rocksalt GaTe (Fm-3m, cubic) (at 2 GPa) was studied in v2-sregTM, where its DOS near EF (about ±0.2 eV) equals 0.395 states/eV per atom and its average band velocity magnitude at EF equals 11.38 10⁵ m/s.
NaSbO3 (Cmcm, orthorhombic) was studied in DFT (PBEsol) (remark: doubtful), where its low-frequency dielectric constant equals 14.2.
Na2SiSTe2 (I4mm, tetragonal) was studied in DFT (PBEsol) (remark: doubtful), where its DOS near EF (about ±0.2 eV) equals 0.257 states/eV per atom.
Si2H2Cl4 (P21/c, monoclinic) (uniaxially strained by +0.5% along [001]) was studied in r²SCAN+rVV10 (remark: doubtful), where its orientationally averaged effective hole mass (harmonic average) equals 6.365 m0.
Within SevenNet-0 (machine-learned potential), Hf2VWNi2Si6 (Cm) (remark: doubtful: it relaxed to a cell whose proportions differ from the given one's by over 8%) is found to have a cell volume per atom of 14.8 Å3/atom.
TiVO4 (I-4m2) (+0.75% biaxial strain in the (001) plane) was studied in r2SCAN meta-GGA, where its cell parameter a equals 3.781 Å, its lattice parameter c equals 9.342 Å, its D_calc equals 4.048 g/cm^3, its average distance from each atom to its closest neighbor equals 1.927 Å, its shortest Ti nearest-neighbour distance equals 1.933 Å and its distance from titanium to the furthest atom in its first coordination sphere equals 1.999 Å.
Within HSE06 hybrid DFT, EuCa6 (R-3) (+2.4% biaxial strain in the (0001) plane) is found to have a magnetic moment of 1.19 μ_B/atom.
COS (R3m, rhombohedral) (under biaxial strain of +2% in the (10-10) plane) was studied in r²SCAN+rVV10, where its strain energy per atom equals 0.419 meV per atom and its avg. in-plane stress (+ = tension) equals 0.420 GPa.
Within vdW-DF-C09, anti-K2NiF4-type Ca4Bi2O (+2.4% [001]/[100] shear strain) is found to have a me* of 0.19 m0.
CoCu (P-3m1, trigonal) was studied in PBEsol+SOC, where its DOS near EF (about ±0.4 eV) equals 1.016 states/eV per atom, its largest on-site spin moment equals 1.676 μB and its maximum absolute site-resolved orbital moment m_orb equals 0.119 μB.
TeAsI (C2/m, monoclinic) was studied in HSE06+D3, where its me* equals 0.24 m0.
Within DFT (PBEsol), Sc4PSeS2 (P2/m, monoclinic) (under biaxial strain of +2% in the (100) plane) is found to have a cell volume per atom of 18.4 Å3/atom.
NiPtAg4Cu10 (Pm, monoclinic) was studied in r2SCAN meta-GGA, where its cell volume per atom equals 13.2 Å3/atom.
Hf2V3Rh (R-3m, rhombohedral) was studied in r2SCAN meta-GGA, where its K0 equals 184 GPa.
Within DFT (PBEsol), CdHfN2 (P3m1, trigonal) is found to have a ΔHf of -0.91 eV atom⁻¹.
HfAl2F8 (C2/m, monoclinic) (constrained to the HfGa2F8 lattice) was studied in DD-RSH-CAM, where its computed VBM–CBM gap equals 5.83 eV.